formula	space group	method	E$_{form}$ [eV per atom]	experiment
CaIn$_2$C$_2$	P$\bar{3}$m1, trigonal	r2SCAN meta-GGA	0.4	-
Cu$_2$NiSiO$_5$	C2/m, monoclinic	r²SCAN+U	-1.6	-
K2SnAs2Se6	P-3	r²SCAN+rVV10	-0.7	-
Mg2CdO3	P-3m1	r2SCAN meta-GGA	-2.3	-
Tb$_4$ZnSi$_3$	Pmm2, orthorhombic	r2SCAN meta-GGA	-0.8	-
CsSc$_2$F$_7$	Cmmm, orthorhombic	r²SCAN+rVV10	-4.1	-
gamma-CuBr	F-43m	r²SCAN+rVV10	-0.3	formation enthalpy = -104.6 kJ/mol (298 K)
CoPt3O6	Cmmm	r2SCAN meta-GGA	-0.8	-
Al$_2$CO	R$\bar{3}$m, rhombohedral	r2SCAN meta-GGA	-1.4	-
YI2Cl	C2/m	r²SCAN+rVV10	-2.0	-
Sc4GeN3	P63/mmc	r²SCAN+rVV10	-1.9	-
struvite-type TlMgPO$_4$·6H$_2$O	-	r²SCAN+rVV10	-1.5	-
WOsBe	Pnma, orthorhombic	r2SCAN meta-GGA	0.0	-
layered LiNbO$_2$	-	HSE06 hybrid DFT	-2.5	-
Li$_5$Mn$_3$Ti$_2$O$_{10}$	P$\bar{1}$, triclinic	r²SCAN+U	-2.5	-
Ag$_3$PS$_4$	Pmn2$_1$, orthorhombic	HSE06 hybrid DFT	-0.3	-
AuGaSe$_2$	I$\bar{4}$2d, tetragonal	r²SCAN+rVV10	-0.3	-
Ti$_8$Nb$_2$Os	C2/m, monoclinic	r2SCAN meta-GGA	-0.1	-
Hf$_3$MoN$_4$	Pm$\bar{3}$m, cubic	r2SCAN meta-GGA	-1.5	-
thortveitite-type In$_2$Si$_2$O$_7$	-	r²SCAN+rVV10	-2.6	-
Sr2AlO4	I4/mmm	r2SCAN meta-GGA	-2.9	-
Ba$_{10}$Gd$_4$YCu$_{15}$O$_{35}$	Pmmm, orthorhombic	r2SCAN meta-GGA	-2.0	-
La$_2$Rh$_2$Sn	P4/mbm, tetragonal	r2SCAN meta-GGA	-0.8	-
orthorhombic CuGeO3	Pmma	r²SCAN+U+rVV10	-1.4	-